{"formula": "orthorhombic In4Nb2VPO16", "sg": "No. 44", "xc": "HSE", "density [g/cm³]": 4.898, "mean distance to the nearest neighbour [Å]": 1.781, "lattice constant a [Å]": 5.788, "lattice constant b [Å]": 13.46, "lattice constant c [Å]": 8.556, "mean distance from V to its 4 nearest neighbours [Å]": 1.711}
{"formula": "monoclinic ordered Mg0.5Zn0.5S0.5Se0.5", "sg": "No. 6", "xc": "GGA-PBEsol", "density [g/cm³]": 3.707, "mean distance to the nearest neighbour [Å]": 2.394, "lattice constant a [Å]": 5.665, "lattice constant b [Å]": 3.980, "lattice constant c [Å]": 7.974, "β of the conventional cell [°]": 90.02}
{"formula": "trigonal ZrTi2Re8Al", "sg": "No. 156", "xc": "r²SCAN", "density [g/cm³]": 14.43, "mean distance to the nearest neighbour [Å]": 2.678, "lattice constant a [Å]": 5.175, "lattice constant c [Å]": 8.452, "mean distance from Ti to its 16 nearest neighbours [Å]": 3.055, "mean distance from Zr to its 16 nearest neighbours [Å]": 3.078}
{"formula": "Mn4Fe4Co", "sg": "I4/mmm", "xc": "GGA-PBEsol", "density [g/cm³]": 8.670, "mean distance to the nearest neighbour [Å]": 2.387, "lattice constant a [Å]": 8.333, "lattice constant c [Å]": 2.770, "mean distance from Fe to its 8 nearest neighbours [Å]": 2.407, "mean distance from Mn to its 8 nearest neighbours [Å]": 2.395}
{"formula": "monoclinic Pd8Ag5Au", "sg": "No. 12", "xc": "r²SCAN", "density [g/cm³]": 11.83, "mean distance to the nearest neighbour [Å]": 2.792, "lattice constant a [Å]": 4.904, "lattice constant b [Å]": 19.78, "lattice constant c [Å]": 4.905, "β of the conventional cell [°]": 110.4}
{"formula": "Pb8Bi4I3Br", "sg": "R-3m", "xc": "r²SCAN", "density [g/cm³]": 8.271, "mean distance to the nearest neighbour [Å]": 3.265, "lattice constant a [Å]": 9.406, "lattice constant c [Å]": 23.22, "mean distance from I to its 6 nearest neighbours [Å]": 3.489, "mean distance from Br to its 6 nearest neighbours [Å]": 3.453}
{"formula": "VAl2Fe", "sg": "Fmmm", "xc": "r²SCAN", "density [g/cm³]": 4.872, "mean distance to the nearest neighbour [Å]": 2.674, "mean distance from Al to its 12 nearest neighbours [Å]": 2.686, "mean distance from Fe to its 12 nearest neighbours [Å]": 2.686}
{"formula": "orthorhombic ordered Mo0.5W0.5Au2", "sg": "No. 38", "xc": "r²SCAN", "density [g/cm³]": 17.66, "mean distance to the nearest neighbour [Å]": 2.754, "mean distance from Mo to its 12 nearest neighbours [Å]": 2.862, "mean distance from W to its 12 nearest neighbours [Å]": 2.859}